Computed values

According to r2SCAN on HSE06 geometries, the Mg_{Zn}–v_{Zn} pair in wurtzite zinc oxide (P63mc, no. 186) (charge +1, spin 3/2, about Cs symmetry, nucleus: Zn with 4 O at 1.94 to 2.01 Å, 2.01 Å from the atom with the most spin, mean of 2 alike) has a quadrupole coupling eQVzz/h of ⁶⁷Zn of 12.5 MHz and a net spin on the atom (in its Voronoi cell) of 0.018 electrons. At the DD-PBE0 on HSE06 geometries level, P on O's site in InGaZnO4 (P2/m) (Ga and Zn ordered in rows, charge +2, spin 1/2, on the O site with 2 Ga and 2 Zn at a mean 2.03 Å, about C1 symmetry, nucleus: Zn with 3 O at 1.83 to 1.99 Å and 1 P at 2.30 Å, 2.3 Å from the atom with the most spin) (remark: this charge is never the stable one) shows a quadrupole coupling eQVzz/h of ⁶⁷Zn of -45.9 MHz and a net spin on the atom (in its Voronoi cell) of 0.116 electrons.